Compound  Method  Remark  Thermochemical threshold at 0 K [eV]
gas-phase ion-pair formation e⁻ + GeH3(NHtBu) → GeH3⁻ + NHtBu⁺ (rearranged) + e⁻  B2GP-PLYP-D3(BJ)//ωB97X-D3(BJ)  not checked against measurements  6.74
the gas-phase dissociative ionization e⁻ + MoF5(NH2) → MoF4(NH2) + F⁺ + 2 e⁻  ωB97M-V//ωB97X-D3(BJ)  not checked against measurements  20.46